At the HSE06-D3(BJ)//r²SCAN+rVV10 level, the etch step (*N)SiF3 + PF3(g) → *N(PF2) + SiF4(g) (PF3 breaking the last Si-N back bond; once the site has reacted with 2 HF) on β-Si3N4(0001) with 6.0 NH2 and 6.0 NH per nm² (1.50 nm² cell) (remark: not checked against measurements; a better way to the gas may need less) shows a desorption energy E_des of the volatile product of 0.26 eV.